Simulation summary

According to PBEsol+DMFT, BiY2FeO6 [R3, No. 146] (remark: not the ground state) has a largest lasting moment of a d shell in the paramagnet of 4.723 μB and a largest instantaneous moment of a d shell of 4.750 μB.
At the r²SCAN level, ScMnGe [Pnma, No. 62] shows a net magnetic moment of 0.00 μB/atom.
According to GAM, Ti2MoPt [P4/mmm, No. 123] has a formation energy of -0.47 eV/atom.
According to HSE06+D3(BJ), ordered TiS1.5Te0.25Se0.25 [P1, No. 1] has a calculated smallest direct gap of 0.773 eV.
According to SCAN+rVV10, trinickel silicide (Ni3Si) [Fm-3m, No. 225] has a formation energy of -0.39 eV/atom. Experimentally, Ni3Si (β', cubic, Pm-3m) has a formation enthalpy of -35.5 kcal/mol.
According to r2SCAN+rVV10, TaPbC2 [P3m1, No. 156] has a volume of 16.7 Å³/atom.
At the WC level, Na2SrSnSe4 [I-42m] shows a mean electron effective mass of 0.24 m_e.
According to PET-OMAD-S (machine-learned potential), YHf2N3 [I4/mmm, No. 139] has an elastic constant C44 of 136.5 GPa, a Poisson's ratio (Hill average) of 0.219, a longitudinal speed of sound in a polycrystal of 6.296 km/s, a transverse speed of sound in a polycrystal of 3.775 km/s and an elastic Debye temperature of 540.5 K.
According to HSE06, AgAlTe2 [I-42d] (+1.5% biaxial strain in the (100) plane) has a calculated smallest direct gap of 2.026 eV, a hole mass (harmonic mean over directions) of 0.352 m_e, an energy relative to the unstrained cell of 2.227 meV/atom and a mean in-plane stress, positive in tension of 0.775 GPa. Experiment gives unstrained AgAlTe2 (chalcopyrite, I-42d) a band gap of 2.27 eV (300 K).
According to PBEsol+DMFT, SrMnSb2 [P4/nmm, No. 129] (+1.5% (001) biaxial strain) has a largest lasting moment of a d shell in the paramagnet of 4.694 μB and a largest instantaneous moment of a d shell of 4.729 μB.
According to LAK, Ca3HfTiO7 [I4mm, No. 107] (external pressure of 16 GPa) has a mean electron effective mass of 0.68 m_e.
According to LDA, Sr3PtIn3Sn2 [P-62m, No. 189] (under uniaxial strain of -1% in the [0001] direction) has a density of states within about 0.2 eV of the Fermi level of 0.405 states/eV per atom.
At the PET-OMAD-S (machine-learned potential) level, B5P2As2Sb [R3m] shows a bulk modulus of 136 GPa.
According to PET-MAD-S 1.6+D3(BJ) (machine-learned potential), Ba4SbTe2I [I4/mmm, No. 139] has a shear modulus (Hill average) of 16.98 GPa, a Young's modulus (Hill average) of 42.44 GPa, an elastic constant C11 of 75.02 GPa, an elastic constant C12 of 7.28 GPa, an elastic constant C13 of 7.21 GPa and an elastic constant C33 of 61.88 GPa.
At the LDA+U level, TaO2 [Fmm2] shows a density of states within about 0.2 eV of the Fermi level of 0.596 states/eV per atom and a mean Fermi velocity of 2.365 10⁵ m/s.
At the SOGGA level, NiB2O4 [C2/c] (spins parallel) shows a net magnetic moment of 0.29 μB/atom.
At the TM level, VMoN2 [P-6m2, No. 187] shows a volume of 9.3 Å³/atom.
According to HSE06, ordered In0.2Ga0.4Al0.4P [I-4m2, No. 119] has a volume of 21.4 Å³/atom.
According to MACE-MPA-0 (machine-learned potential), Cr7Si [I4/mmm, No. 139] has a formation energy of -0.09 eV/atom.
At the HSE06 level, BeCd5Te6 [P3m1, No. 156] (-2.4% (11-20) biaxial strain) shows a calculated band gap of 1.76 eV.
At the HSE06 level, Rb2CdGeTe4 [I-42m] (on the lattice of Cs2CdGeTe4) shows a mean electron effective mass of 0.44 m_e.
According to HSE06, BaGdGe2 [Cmcm, No. 63] has a density of states within about 0.2 eV of the Fermi level of 0.359 states/eV per atom, a spin polarisation near the Fermi level of 30.98 % and a largest spin moment on one atom of 7.204 μB.
According to PET-OMat-S (machine-learned potential), Ni9InSn2 [P4/mmm, No. 123] (remark: without LO-TO splitting) has a highest zone-center phonon frequency of 249 cm-1.
According to MACE-MPA-0 (machine-learned potential), Ba4PBiS [I4mm, No. 107] has a volume of 41.8 Å³/atom.